Simulation summary

According to r²SCAN ΔSCF on r²SCAN+rVV10 geometries, a surface Al atom (bonded to 4 O, and to C of the adsorbate; 1.5 Å below the adsorbate-free surface's top heavy atom) beside reacted ZnEt2 (split into C2H5Zn (on O) and C2H5 (on Al)) on amorphous Al2O3 with 7.2 OH per nm² (coverage 0.45 per nm²) (remark: its lab check passed, but had no case like this; one small patch, and a learned potential made the glass; the surface is metastable, as it has a lower form; its calibration, in a metal, may not carry over; other products may be lower) has an Al 2p3/2 BE (vs. E_vac of the adsorbate-free surface, one-point calibration to experiment) of 78.88 eV.